Formula	Symmetry	Method	Wire-grid polarization extinction ratio (PER) at 365 nm [dB]	Transmittance of the wire-grid polarizer at 365 nm [%]
tetragonal Ag8 Pd4 Sr1	I4/mmm	Meep, on r²SCAN	19.1	63
orthorhombic barium monosilicide	Cmcm	Meep, on r²SCAN	31.7	65
monoclinic Ag8 Pd3	C2/m	Meep, on r²SCAN	18.8	63
tetragonal Th2 Tl3	P4/m	Meep, on r²SCAN	24.3	66
rhombohedral Ca2 La1 N1	R-3m	Meep, on r²SCAN	10.9	66
L11 silver antimony telluride	-	Meep, on r²SCAN+rVV10	28.3	80
cubic Ag7 Pd1	Fm-3m	Meep, on r²SCAN	12.8	57
orthorhombic Ag2 Sb1 Te3	Immm	Meep, on r²SCAN+rVV10	26.4	71
tetragonal Au1 Dy5 Tl4	P4/mmm	Meep, on r²SCAN	23.2	66
orthorhombic cobalt(II) chromate	Cmcm	Meep, on r²SCAN with the gap of HSE06	12.4	76